TiCo<sub>2</sub>NiSi<sub>2</sub>(010) surface [P2<sub>1</sub>/m, no. 11], 5.4 Å slab
functional: r2SCAN
surface formation energy: 2.57 J/m^2

rhombohedral CuK4RbSb2 [R-3m], (11-20)-oriented surface, 11.8 Å thick layer
functional: r2SCAN
surface formation energy: 0.33 J/m^2

Pd<sub>2</sub>AuBi<sub>4</sub>(10-11) surface [R-3m, no. 166], 3.9 Å slab
functional: r2SCAN
surface formation energy: 0.32 J/m^2

BaSr<sub>3</sub>Zn<sub>2</sub>(110) surface [P4mm, no. 99], 8.3 Å slab
functional: vdW-DF
remark: doubtful: it includes the strain energy of another functional's geometry
surface formation energy: 0.65 J/m^2